Calculated properties

We ran optB88-vdW//rev-vdW-DF2 on the dissociation of adsorbed CHNH into adsorbed CNH and H on the Hf/N-terminated HfN(100) surface (remark: not checked against measurements; the program warned about an electronic state) and found that its reaction energy relative to isolated adsorbed species, without coadsorbate interactions is 0.47 eV.
When the reaction [C5HF6O2]* + MoO2Cl2 → Cl* + [C5HF6O2]MoO2Cl at a full inhibitor layer of hexafluoroacetylacetone (enol) (bound by Hhfac + NH2* → C5HO2F6* + NH3; 1.7 per nm²), less one molecule per cell, on amorphous Si3N4, surface groups: 4.3 NH2/nm² + 4.3 NH/nm² (slab cell with a surface area of 1.16 nm²) is calculated with r2SCAN+rVV10 (remark: not checked against measurements; its edge-sharing tetrahedra may be unusually reactive; one patch of a glass that a learned potential made; the slab has a lower form), the transition-state level, with the zero of energy at the separated reactants is 1.27 eV, the E_TS − E_IS, with the adsorbed state as initial state (IS) is 2.48 eV, the adsorbed-product state energy with respect to the isolated reactants is -0.36 eV and the ΔE_rxn (separated reactants → separated products) is 0.48 eV.
We ran transition-state theory on r2SCAN+rVV10 on one CH4 molecule in SiN:H (amorphous, H content 20 at.%, model Si44N62H26) (bottleneck aperture in one simulation box, ringed by 6 Si and 6 N atoms, centered 1.77 Å from the closest atom of the empty glass, 1.62 Å H-to-H closest contact) (remark: not checked against measurements; the glass is a bond-switching model; uncertain by an order of magnitude or more; a real film may be far more permeable) and found that its log₁₀[P/(mol m⁻¹ s⁻¹ Pa⁻¹)] (that cell, dilute gas, 25 °C) is -82.2, its log₁₀[P/(mol m⁻¹ s⁻¹ Pa⁻¹)] (that cell, dilute gas, 200 °C) is -57.7 and its log₁₀[P/(mol m⁻¹ s⁻¹ Pa⁻¹)] (that cell, dilute gas, 400 °C) is -45.3.
When a Zn atom (neighbours O at 1.87, 1.87, 2.07 and 2.08 Å; H at 1.85 Å; nearest metal Zn at 2.81 Å; 1.85 Å from the defect) at interstitial H (charge 0; as H on metal; nearest metals Zn at 1.7 Å, Zn at 1.9 Å, In at 2.7 Å, Ga at 2.9 Å and Ga at 3.1 Å) in amorphous InGaZnO4 quenched at 270 K/ps is calculated with HSE06 on r2SCAN geometries (remark: a learned potential made the glass; the structure isn't a minimum in HSE06; this form is never the stable one in HSE06), the integrated s spin density within the atom's PAW sphere is -0.014 electrons, the p component of the local spin magnetization in the PAW sphere is -0.008 electrons and the d-projected spin population within the atomic PAW sphere is 0.087 electrons.
When the Si_i defect in c-BN is calculated with r2SCAN with HSE06 band edges (remark: a lower state may be missing), the highest stable defect charge state is 4 e.
We ran r2SCAN ΔSCF on r2SCAN+rVV10 geometries on a surface Si atom (bonded to 3 Si, and to Al of the adsorbate; 0.1 Å below the adsorbate-free surface's top heavy atom; one of 2 alike) beside reacted AlMe3 (split into C2H6Al (on Si) and CH3 (on Si)) on bare Si(100), with buckled dimers (p(2×2)) (coverage 0.85 per nm²) (remark: its lab check passed, but had no case like this; other products may be lower) and found that its E_B(Si 2p3/2) (adsorbate-free surface E_vac = 0, calibrated to one experimental line) is 103.63 eV, its Si 2p3/2 binding energy shift relative to the substrate peak is -0.62 eV, its initial-state contribution to the Si 2p3/2 core-level shift relative to the substrate peak is -0.63 eV and its final-state (screening) contribution to the Si 2p3/2 binding energy shift from the substrate line is 0.01 eV.
We ran r²SCAN on the Σ9(221) symmetric [1-10] tilt boundary in face-centered cubic rhodium (remark: this method missed its lab check) and found that its grain boundary energy is 1.179 J m-2 and its interface excess volume per area is 0.27 angstrom.
We ran HISS on interstitial H in amorphous Ga2O3 (180-atom sample no. 8) (remark: a learned potential made the glass; the activation energy is too high, to judge by measurements; the highest saddle's energy is only estimated) and found that its E_m (long-range, from the deepest site), q = +1 is 1.43 eV.